As measured, V2FeO4 (spinel, Fd-3m) has a saturation moment per atom of 0.151 μB. When tetragonal V$_{2}$FeO$_{4}$ is calculated with r2SCAN+U, the magnetization M is 0.0 μ_B/atom.
When Mo$_{2}$GaCsO$_{8}$ (P$\bar{3}$) is calculated with r2SCAN, the magnetization M is 0.0 μ_B/atom.
When Mn$_{2}$BaO$_{3}$ (Immm) is calculated with r2SCAN, the magnetization M is 0.0 μ_B/atom.
We ran PBE on In$_{2}$PtLa$_{4}$Ge$_{3}$ (Immm) and found that its magnetization M is 0.0 μ_B/atom.
We ran r2SCAN+U+rVV10 on CrCl$_{2}$ (Pnnm) and found that its magnetization M is 0.0 μ_B/atom.
We ran r2SCAN on PtLa$_{2}$Ge$_{6}$ (Cmmm) and found that its magnetization M is 0.0 μ_B/atom.
When Cu$_{2}$NaKO$_{4}$ (Pmmn) is calculated with r2SCAN+rVV10, the magnetization M is 0.0 μ_B/atom.
When V$_{2}$TiMgN$_{4}$ (P$\bar{3}$m1) is calculated with r2SCAN, the magnetization M is 0.0 μ_B/atom.